4H-SiC in P63mc, As on Si's site next to N on C's site, 4H polytype, charge +1, spin 1/2, on the hexagonal site of C and the quasi-cubic site of Si, about Cs symmetry, nucleus: Si with 4 C at 1.86 to 1.89 Å, 3.02 Å from the atom with the most spin, mean of 2 alike; DD-PBE0 on HSE06 geometries (remark: the isotropic part lacks core polarization); isotropic part of the ²⁹Si hyperfine tensor: -30.2 MHz; silicon-29 dipolar hyperfine coupling constant (A∥ − A_iso)/2: -1.99 MHz
single-silanol-terminated (101) surface of α-cristobalite SiO2 with a hydroxyl density of 4.9 nm⁻², etch step (*O)3SiF + PF3(g) → (*O)2SiF2 + *OPF2 (PF3 breaking the Si-O back bond), simulation cell of 1.63 nm²; rev-vdW-DF2//r²SCAN+rVV10 (remark: r2SCAN+rVV10 missed its lab check on barriers); forward barrier from the adsorbed state: 1.92 eV; E(TS) − E(separated reactants): 1.66 eV; Ea,rev: 1.05 eV; effective barrier (largest energy rise from an earlier to a later state along the pathway): 1.92 eV
TiN(111), with a full layer of F in the places of the next N, reaction Mo(CO)6 → Mo(CO)5* + CO, 0.93 nm² cell; RPBE//r²SCAN+rVV10 (remark: not checked against measurements); reaction energy before product desorption, relative to the separated reactants: 1.90 eV; reaction energy between isolated reactants and isolated products: 1.81 eV; energy cost of desorbing the volatile by-product: -0.09 eV
Mo(110) with its terrace covered by 0.9 F per nm², etch step *MoF3 + *F → MoF4(g) (the Mo is an adatom, and takes F from the terrace), surface area of 1.12 nm² per cell; rev-vdW-DF2//r²SCAN+rVV10 (remark: not checked against measurements; its electronic state is in doubt; the path was followed in a higher electronic state); energy change of the surface reaction up to the adsorbed products, without desorption: 0.04 eV
amorphous In-Ga-Zn-O (In:Ga:Zn = 4:1:1), O atom (neighbours Ga at 1.93 Å (which has 5 O), In at 2.12 Å (6 O), In at 2.27 Å (6 O), In at 2.58 Å (6 O); 2.44 Å from the defect) at interstitial H (charge -1; as H on metal; nearest metals In at 1.9 Å, In at 2.2 Å, In at 2.5 Å, In at 2.6 Å and Zn at 3.2 Å); HSE06 on r²SCAN geometries (remark: such values missed their lab check; a learned potential made the glass; usually not the lowest form at this charge; includes a lasting rearrangement of the glass); ¹⁷O quadrupolar coupling constant C_Q: -2.45 MHz; η (EFG): 0.34
melt-quenched amorphous InGaZnO4 (quench rate 270 K/ps), Ga atom (bonded to 4 O at 1.80 to 1.88 Å), pristine structure from quench run 2; r²SCAN with semicore states (remark: such values missed their lab check; a learned potential made the glass); ⁷¹Ga quadrupole coupling C_Q (eQV_zz/h): 14.9 MHz
diamond cubic elemental silicon, (V_Si + Al_Si) complex, lowest-energy state along the hop path; DFT-PBEsol (remark: the same calculation in r2SCAN missed its lab check); minimum principal component of the elastic dipole tensor for q = 0 (positive = expansive): -20.8 eV; median of the three elastic dipole tensor eigenvalues for the defect with charge 0 (positive when the crystal tends to expand): -12.5 eV; largest principal value of the elastic dipole tensor in charge state 0 (positive for lattice expansion): -6.8 eV
(100)-oriented Si0.5Ge0.5 with a 2×1 surface whose dimer atoms each carry one H, etch step (*Si)GeH3 + *Si-H → *Si + *Si + GeH4(g) (GeH4 leaving, with a neighbour's H; once the site has reacted with 2 H2), scission of the 2.39 Å bond at the Ge with starting bonds Ge-H 1.53, 1.53, 1.54 Å and Ge-Si 2.39 Å, in-plane cell area 1.22 nm²; RPBE//r²SCAN+rVV10 (remark: not checked against measurements; may include the relief of strain in an etched pit; one random arrangement of the alloy); reaction energy (to the adsorbed products, before desorption): 1.13 eV